DFT results

1. clean Si(001)-2×1, reaction PH3(g) → PH2* + H* (dissociative adsorption) at the two atoms of one dimer (bare Si and bare Si), 2.36 nm² cell: r2SCAN+rVV10 TS distance between the P and Si atoms that become bonded 2.28 Å, TS distance between the H and Si atoms that become bonded 2.04 Å, TS bond length of the P–H bond that is cleaved 1.58 Å, lower bound on the imaginary mode frequency at the first-order saddle point 920 cm-1